Calculated properties

Compound & Space group & Case & Theory & Mean ε_trans [%] \\
\hline
trigonal NbTaN & No. 156 & -0.5% [0001] uniaxial strain & DFT (PBEsol) & 0.168 \\
hexagonal tungsten disulfide (WS2) & No. 194 & +3% [1-100] uniaxial strain & PBE+D3(BJ) & -0.485 \\
rhombohedral SnMg2SiO6 & No. 146 & -3% [0001] uniaxial strain & DFT (PBEsol) & 0.503 \\
rutile-type chromium dioxide & - & +1% [001] uniaxial strain & DFT (PBEsol) & -0.325 \\
tetragonal ordered Ge0.75Sn0.25 & No. 115 & -1.2% [110] uniaxial strain & DFT (PBE) & 0.354 \\
trigonal MoWS2Se2 & No. 156 & +2% [11-20] uniaxial strain & PBE+D3(BJ) & -0.358 \\
Zr2Te3 & R-3 & +0.5% uniaxial strain along [0001] & DFT (PBEsol) & -0.170 \\
WC-type vanadium nitride & - & +1% [1-100] uniaxial strain & DFT (PBEsol) & -0.194 \\
HgZnS2 & P3m1 & +1.6% uniaxial strain along [0001] & DFT (PBE) & -0.488 \\
rhombohedral V3AlO6 & No. 146 & +2.4% [0001] uniaxial strain & DFT (PBE) & -0.748 \\
trigonal ordered W0.75Mo0.25B2 & No. 156 & -0.8% [0001] uniaxial strain & DFT (PBE) & 0.186 \\
tetragonal ordered Hf0.25Zr0.75O2 & No. 115 & -2% [110] uniaxial strain & DFT (PBEsol) & 0.458 \\